PBE0-D3(BJ) on a saddle from the learned potential OrbMol-v2 predicts that PtF$_{6}$ + CH$_{3}$SH → Pt(CH$_{3}$S)F$_{5}$ + HF (gas-phase protonolysis) (remark: not checked against measurements; DFT didn't confirm this saddle; strong spin-orbit coupling is left out) has a triplet TS1 electronic energy versus separated reactants, 2-step path of -177.2 kJ mol⁻¹.
PW6B95-D3(BJ) on a saddle from the learned potential OrbMol-v2 gives WH$_{2}$F$_{4}$ + H$_{2}$ → WH$_{3}$F$_{3}$ + HF (gas-phase protonolysis) (remark: not checked against measurements; DFT didn't confirm this saddle) a relative electronic energy ΔE of the singlet TS (separated reactants as zero) of 98.2 kJ mol⁻¹.
r2SCAN-D4 on a saddle from the learned potential OrbMol-v2 gives the gas-phase oxygen transfer Cu(acac) + N2O → CuO(acac) + N2 (acac: acetylacetonate) (remark: not checked against measurements; DFT didn't confirm this saddle; a far lower saddle may exist) a relative electronic energy ΔE of the singlet TS (separated reactants as zero) of 75.1 kJ mol⁻¹.
PBE0-D3(BJ) on a saddle from the learned potential OrbMol-v2 predicts that the exchange reaction MoOF$_{4}$(g) + Zn(C$_{2}$H$_{5}$)$_{2}$(g) → MoO(C$_{2}$H$_{5}$)F$_{3}$(g) + Zn(C$_{2}$H$_{5}$)F(g) (remark: not checked against measurements; DFT didn't confirm this saddle) has a relative electronic energy ΔE of the singlet TS (separated reactants as zero) of 6.5 kJ mol⁻¹.
ωB97M-V on a saddle from the learned potential OrbMol-v2 gives the formation of Pt(CH$_{3}$)$_{2}$Cl$_{2}$(CO) from Pt(CH$_{3}$)$_{2}$(CO) and Cl$_{2}$ by gas-phase oxidative addition (remark: not checked against measurements; DFT didn't confirm this saddle) a relative electronic energy ΔE of the singlet TS (separated reactants as zero) of 22.4 kJ mol⁻¹.
r2SCAN-D4 on a saddle from the learned potential OrbMol-v2 gives IrHF$_{5}$ + H$_{2}$ → IrH$_{2}$F$_{4}$ + HF (gas-phase protonolysis) (remark: not checked against measurements; DFT didn't confirm this saddle; a far lower saddle may exist; strong spin-orbit coupling is left out) a transition-state electronic energy relative to the separated reactants (doublet path, step 2 of 2) of 79.0 kJ/mol.
PBE0-D3(BJ) on a saddle from the learned potential OrbMol-v2 gives the exchange reaction MoH$_{2}$Cl$_{3}$(g) + SiH$_{4}$(g) → MoH$_{3}$Cl$_{2}$(g) + SiH$_{3}$Cl(g) (remark: not checked against measurements; DFT didn't confirm this saddle) a saddle-point electronic energy relative to the reactant asymptote on the doublet potential energy surface of 44.3 kJ mol⁻¹.
ωB97M-V on a saddle from the learned potential OrbMol-v2 predicts that the gas-phase ligand exchange Ga(C2H5)3 + Ga(CH3)3 → Ga(C2H5)2(CH3) + Ga(C2H5)(CH3)2 (remark: not checked against measurements; DFT didn't confirm this saddle) has a relative electronic energy ΔE of the singlet TS (separated reactants as zero) of -45.5 kJ mol⁻¹.
r2SCAN-D4 on a saddle from the learned potential OrbMol-v2 predicts that the gas-phase oxidative addition Ru(PhEt) + HF → RuH(PhEt)F (PhEt: ethylbenzene) (remark: not checked against measurements; DFT didn't confirm this saddle) has a relative electronic energy ΔE of the singlet TS (separated reactants as zero) of 16.8 kJ mol⁻¹.
r2SCAN-D4 on a saddle from the learned potential OrbMol-v2 predicts that the gas-phase oxidative addition NbHCp2 + HCl → NbH2Cp2Cl (remark: not checked against measurements; DFT didn't confirm this saddle) has a relative electronic energy of the TS, triplet path, referenced to infinitely separated reactants of 144.8 kJ mol⁻¹.
r2SCAN-D4 on a saddle from the learned potential OrbMol-v2 gives the gas-phase reaction Si(CH3)2(N(CH3)2)2 + Si(OH)3(Si(OH)3) → Si(CH3)2(N(CH3)2)(Si(OH)3) + Si(OH)3(N(CH3)2) (second reactant: a molecular model of an oxygen vacancy, which is an Si-Si bond; surface modeled: silica) (remark: not checked against measurements; DFT didn't confirm this saddle) a relative electronic energy ΔE of the singlet TS (separated reactants as zero) of 126.6 kJ mol⁻¹.
ωB97M-V on a saddle from the learned potential OrbMol-v2 gives the gas-phase reaction Hf(CH3)2Cp2 + Si(OH)(OSiH3)3 → Hf(CH3)2Cp(OH) + Si(OSiH3)3(cyclo[CHCHCHCHCH]) (second reactant: a molecular model of a lone silanol; surface modeled: silica) (remark: not checked against measurements; DFT didn't confirm this saddle) a relative electronic energy ΔE of the singlet TS (separated reactants as zero) of 126.1 kJ mol⁻¹.